ordered Cd$_{0.25}$Zn$_{0.75}$Se$_{0.25}$S$_{0.75}$ in R3m
functional: HSEsol
ΔE$_f$: -0.88 eV per atom

Ba$_4$As$_2$Te in Pnma
functional: r2SCAN+rVV10
ρ$_{calc}$: 4.92 g/cc
energy above the convex hull of competing phases: 38 meV atom⁻¹
E$_{coh}$: 4.07 eV per atom